compound, space group, functional, result, experimental value
Ga2AsSe, P4/mmm, r2SCAN, bulk modulus 77 GPa, -
SnGaCa, P6_3/mmc, r2SCAN, bulk modulus 47 GPa, -
GeS2, Pa-3, HSE06, calculated band gap 0.00 eV, "GeS2 (amorphous): optical gap = 3.07 eV (298 K, Tauc gap)"
In9Ag4Y11, Cmmm, r2SCAN, volume 25.3 Å³ per atom, -